Computed values

When a Si dangling bond (backed by three Si, a centre of the Pb family) near the interface of SiO2 on Si(110) (0.9 Å into the Si from interface 1, total charge 0, reaction: Si• + NH3 → Si-NH2 + H) is calculated with r²SCAN+rVV10 + transition-state theory with a kT/h prefactor (remark: one path at one site in one model; the released atom ends up bonded, not free; an end point may not be fully relaxed; more than one step, with one saddle converged; not checked against measurements), the log10 kr (s⁻¹, ZPE-corrected, T = 125 °C) is 6.8 and the log10 kr (s⁻¹, ZPE-corrected, T = 400 °C) is 9.5.
When an O vacancy near the interface of amorphous HfO2 on amorphous InGaZn4O7 (2.7 Å into the amorphous InGaZn4O7 from interface 1, total charge 0, reaction: the O vacancy + H2 → 2 H on its cations) is calculated with HISS + transition-state theory with a kT/h prefactor (remark: one path at one site in one model; may include a change elsewhere in the stack; not checked against measurements), the log10 kr (s⁻¹, ZPE-corrected, T = 125 °C) is -7.1 and the log10 kr (s⁻¹, ZPE-corrected, T = 400 °C) is 1.3.
When a Si3≡Si• dangling bond near the HfSiO₄/Si(001) interface (0.6 Å into the Si from interface 1, the upper (001) face of Si against HfSiO4, total charge 0, reaction: Si• + H2O → Si-OH + H) is calculated with HSE06 + transition-state theory with a kT/h prefactor (remark: one path at one site in one model; the released atom ends up bonded, not free; an end point may not be fully relaxed; more than one step, with one saddle converged; the path dips below its end; the products have a lower arrangement; not checked against measurements), the log10 kr (s⁻¹, ZPE-corrected, T = 125 °C) is 6.5 and the log10 kr (s⁻¹, ZPE-corrected, T = 400 °C) is 9.3.
We ran r²SCAN+rVV10 + transition-state theory with a kT/h prefactor on a regular Hf-O bond near the interface of HfO2 on Si(001) (1.7 Å into the amorphous HfO2 from interface 1, the upper (001) face of Si against HfO2, total charge 0, reaction: among the atoms of Hf-O + H2, a step that breaks Si-O and H-H and forms Si-H, O-Hf and O-H) (remark: one path at one site in one model; a more direct path may be much lower; an end point may not be fully relaxed; more than one step, with one saddle converged; not checked against measurements) and found that its log10 kr (s⁻¹, ZPE-corrected, T = 125 °C) is 1.1 and its log10 kr (s⁻¹, ZPE-corrected, T = 400 °C) is 6.1.
We ran HSE06 + transition-state theory with a kT/h prefactor on a near-interface Si dangling bond backed by three N, Si₃N₄ on the polar faces of GaN (5.1 Å into the amorphous Si3N4 from interface 2, the N face, (000-1), of GaN against Si3N4, total charge 0, reaction: Si• + HF → Si-F + H) (remark: one path at one site in one model; a higher saddle may be missing; more than one step, with one saddle converged; not checked against measurements) and found that its log10 kr (s⁻¹, ZPE-corrected, T = 125 °C) is 5.3 and its log10 kr (s⁻¹, ZPE-corrected, T = 400 °C) is 8.6.
When O vacancy near the amorphous HfO₂/amorphous InGaZnO₄ interface (0.1 Å into the amorphous InGaZnO4 from interface 2, total charge 0, reaction: the O vacancy + H2 → 2 H on its cations) is calculated with RPBE + transition-state theory with a kT/h prefactor (remark: one path at one site in one model; not checked against measurements), the log10 kr (s⁻¹, ZPE-corrected, T = 125 °C) is 10.9 and the log10 kr (s⁻¹, ZPE-corrected, T = 400 °C) is 11.9.
When As_2O≡Ga• near Al₂O₃ on cation-terminated In₀.₅Ga₀.₅As(001) (0.5 Å into the In0.5Ga0.5As from interface 2, the lower cation-terminated (001) face of In0.5Ga0.5As against Al2O3, total charge 0, reaction: Ga-H + H2O → Ga-OH + H2) is calculated with r²SCAN + transition-state theory with a kT/h prefactor (remark: one path at one site in one model; an end point may not be fully relaxed; more than one step, with one saddle converged; the path dips below its end; the products have a lower arrangement; not checked against measurements), the log10 kr (s⁻¹, ZPE-corrected, T = 125 °C) is 6.3 and the log10 kr (s⁻¹, ZPE-corrected, T = 400 °C) is 9.2.
We ran r²SCAN+rVV10 + transition-state theory with a kT/h prefactor on a near-interface Ga dangling bond backed by three As, HfO₂ on GaAs(110) (1.0 Å into the GaAs from interface 1, the upper (110) face of GaAs against HfO2, total charge 0, reaction: Ga• + H2 → Ga-H + H) (remark: one path at one site in one model; the H2 is bound to the site; the released atom ends up bonded, not free; the products have a lower arrangement; not checked against measurements) and found that its log10 kr (s⁻¹, ZPE-corrected, T = 125 °C) is 8.8 and its log10 kr (s⁻¹, ZPE-corrected, T = 400 °C) is 10.7.